DFT results

Nb2S2Se (space group P21/m); r²SCAN+rVV10; volume 18.6 Å³ per atom
CCr2Mg (space group P-3m1); DFT (r2SCAN); volume 13.5 Å³ per atom
CaSO4 (space group R3m); DFT (r2SCAN); electronic dielectric permittivity ε_el (r2SCAN meta-GGA) 2.16; vs observed: CaSO4 (anhydrite, Cmcm): electronic permittivity 2.5 (polycrystal, optical frequencies)
Cd4MnSe4Te (space group I-4); r²SCAN+rVV10 (remark: the magnetic order is undecided); max. atomic moment 4.31 Bohr magnetons; spontaneous magnetization 0.20 T; energy change from FM to the most stable non-FM ordering -4 meV per magnetic atom
Fe2GaCrO6 (space group Cm), transition: either; HSE06 fit to orders; HSE06 Weiss constant from a fit to ordered spin states -844 K
B3Ni (space group P21); DFT (r2SCAN); D_calc 4.91 g/cc; decomposition energy ΔE_d (compound minus competing phases) 83 meV/atom; cohesive energy per atom 5.85 eV/atom; N(E_F) 0.28 per eV per atom
Cu2CrNb2S6 (space group P-3m1); r²SCAN+rVV10 (remark: the magnetic order is undecided); max. atomic moment 2.94 Bohr magnetons; spontaneous magnetization 0.19 T; absolute DOS spin polarization at E_F 26 %; energy change from FM to the most stable non-FM ordering 0.0 meV per magnetic atom
AuNbSn2 (space group Amm2); DFT (r2SCAN); magnetic moment 0.00 μB per atom
nickel tungsten oxide (space group I41md); r²SCAN+U; G 81 GPa; Young's modulus 213 GPa
Au2Mn3Th (space group P6/mmm), double counting: fixed, kelvin: 600; r²SCAN+DMFT at 600 K with a fixed double counting, paramagnetic; paramagnetic DMFT band gap 0.0 eV; largest PM-state long-lived site magnetic moment along one axis calculated with DMFT 3.39 Bohr magnetons; maximum instantaneous local moment along a single axis (DMFT) 3.57 Bohr magnetons
C2Tc3W (space group P-6m2); DFT (r2SCAN); D_calc 12.01 g/cc; decomposition energy ΔE_d (compound minus competing phases) 47 meV/atom; cohesive energy per atom 7.05 eV/atom; N(E_F) 0.36 per eV per atom
Ag2Ca (space group Imma); r²SCAN+rVV10; magnetic moment 0.00 μB per atom